Simulation summary

BiCuPdSe3 (space group P212121), Cu vacancy by DD-RSH-CAM -> transition level above valence band (0/-1) 0.01 eV, transition level below conduction band (0/-1) 1.02 eV